Calculated properties

Formula; Symmetry; Case; Theory; Remark; Result
beta-MnNi; -; +1.5% uniaxial strain along [001]; r2SCAN; -; lowest optical phonon at the zone centre (negative if imaginary) 259.2 cm⁻¹
CuAuPt4; P4/mmm, #123; -; PBEsol; -; "lowest optical phonon at the zone centre (negative if imaginary) 49.31 cm⁻¹; resistivity from phonons at 300 K (in the basal plane) 11.13 μΩ cm; resistivity from phonons at 300 K (along c) 13.89 μΩ cm; electron-phonon coupling constant λ 0.370; electrons' mean free path at 300 K 6.927 nm"
ZrCdK2O4; I-4, #82; -; MACE-MPA-0 (machine-learned potential); doubtful: it relaxed to a cell whose proportions differ from the given one's by over 8%; lowest optical phonon at the zone centre (negative if imaginary) 75.60 cm⁻¹
Ba4Se2STe; Pmmm, #47; -; PBEsol; -; formation energy -2.00 eV per atom
TlKO; R-3m, #166; -; rev-vdW-DF2; -; formation energy -0.90 eV per atom
InKC2O6; R-3, #148; +1.6% biaxial strain in the (0001) plane; HSE06; -; volume 13.5 Å³ per atom
Cs3Rb5Se4; Pm; -; HSE06; -; "density 3.725 g/cm³; mean distance to the nearest neighbour 3.472 Å; lattice constant a 8.796 Å; lattice constant b 5.419 Å; lattice constant c 10.68 Å; β of the conventional cell 90.24 °"
MoNiCu2; P4mm; -; PBEsol; -; "lattice constant a 2.588 Å; lattice constant c 7.201 Å; density 9.699 g/cm³; mean distance to the nearest neighbour 2.510 Å"